Within r²SCAN shifted to the HSE06 gap, LaCu$_{3}$Se$_{3}$ [R$\bar{3}$, #148] is found to have a calculated onset above band gap of 0.44 eV, an onset of direct absorption at 10 per μm of 2.49 eV, a direct absorption at 589 nm of 0.44 per μm and an efficiency of an ideal solar cell 0.5 μm thick by direct absorption of 15.2 %.
Within r²SCAN shifted to the HSE06 gap + spin-orbit coupling, RbGaPo$_{2}$ [I4/mcm, #140] is found to have a calculated onset above band gap of 1.05 eV, an onset of direct absorption at 10 per μm of 1.71 eV, a direct absorption at 589 nm of 34 per μm and an efficiency of an ideal solar cell 0.5 μm thick by direct absorption of 4.7 %.